Computed values

SF<sub>6</sub> adsorbed on the clean AlN(10-10) surface, coverage 1.08 per nm², reacted: split into SF3 (on N) and 3 × F (on Al), 3 S-F bonds opened
functional: r²SCAN+rVV10
remark: not checked against measurements; other products may be lower
adsorption energy with surface reaction, referenced to the gas-phase molecule (exothermic negative): -5.55 eV

NO on Ni-terminated δ-Ni<sub>2</sub>Si(100), indexed with b < a < c
functional: rev-vdW-DF2
ΔZPE of adsorption: 0.07 eV
adsorbate net charge from Bader charge analysis: -0.23 e
ΔΦ upon adsorption (1 adsorbate per 1.05 nm²): -0.09 eV
highest harmonic wavenumber of the adsorbate: 1815 cm⁻¹

lithium- and gallium-codoped wurtzite ZnO, with 4.17% and 4.17% of cation sites occupied, respectively, stress-free, one quasi-random Zn44Li2Ga2O48 cell, lowest unconstrained path found for polarization reversal in 48 formula units
functional: DFT (LDA)
remark: not checked against measurements
transition-state energy for polarization switching, relative to the initial polar state: 62.4 meV per formula unit

short-circuited NbN(111)/wz-Al<sub>0.75</sub>Y<sub>0.25</sub>N(0001)/NbN(111) heterostructure with each electrode terminated by its N plane, 8 cation planes thick, ordered alloy with zigzag chains of the rarer cation, rock-salt NbN strained to fit the film, abrupt single-domain model, at the interface that the polarization points toward
functional: r²SCAN+rVV10
remark: not checked against measurements; the electrode is strained by up to 7.4%; an electrode reconstructed
N<sub>contacts</sub>/A for Al(film)–Nb(electrode): 5.4 per nm²
closest Al(film)···Nb(electrode) contact: 3.36 angstrom
avg. contact length, film Al to electrode Nb: 3.37 angstrom
N<sub>contacts</sub>/A for Y(film)–Nb(electrode): 8.1 per nm²
closest Y(film)···Nb(electrode) contact: 3.48 angstrom
avg. contact length, film Y to electrode Nb: 3.63 angstrom

free-standing (-111) slab of monoclinic (P21/c) Hf<sub>0.5</sub>Zr<sub>0.5</sub>O<sub>2</sub> with 6 cation layers, Hf and Zr in alternate planes, bare, doped with 1 Si for Hf per 44 Å² cell, dopants in the outermost cation layer
functional: one-shot HSE06 on r²SCAN+rVV10 orbitals and geometries
remark: the same calculation in r2SCAN+rVV10 missed its lab check
ΔE<sub>seg</sub> of Si from the film centre (favourable if < 0): -1.178 eV per Si

O vacancy at the 180° domain boundary on the (010) plane in polar Pca2₁ Hf<sub>0.5</sub>Zr<sub>0.5</sub>O<sub>2</sub>, with the tetragonal pattern reversed and the polar layers in register, which is locally Pbca, cations ordered in planes that alternate along c, charge +2, defect at (0.25, 0.25, 0.25) of the non-polar parent's cell, 4-fold O site, one defect per 53 Å² of wall, wall moving with oxygen crossing the cation plane
functional: r²SCAN on r²SCAN+rVV10 geometries
remark: not checked against measurements
pristine-wall migration barrier for the same area of wall: 0.774 eV

metathesis reaction TaF<sub>5</sub> + Al(CH<sub>3</sub>)<sub>3</sub> → Ta(CH<sub>3</sub>)F<sub>4</sub> + Al(CH<sub>3</sub>)<sub>2</sub>F in the gas phase
functional: r²SCAN-D4//ωB97X-D3(BJ)
remark: not checked against measurements
ΔH<sub>TS</sub> (298 K, singlet, step 2 of 2, vs. separated reactants): -75.6 kJ/mol

Si-terminated bare CoSi<sub>2</sub>(111) surface (outermost trilayer Si-Co-Si), C atom (bonded to 3 H and C; one of 2 alike) of intact adsorbed AlMe2(OiPr), coverage 0.91 per nm²
functional: r²SCAN ΔSCF on r²SCAN+rVV10 geometries
remark: its lab check passed, but had no case like this; at best metastable, as a reacted form is lower
C 1s binding energy (referenced to the Fermi level, calibrated to one measured line): 284.61 eV